First-principles data

With rev-vdW-DF2, we obtain for HBr* on Si-terminated TiSi2(021) (C49 phase, cell with a < c < b) (remark: some starts fell apart, so it may be short-lived) a bromine–hydrogen bond length in the adsorbate of 1.48 angstrom.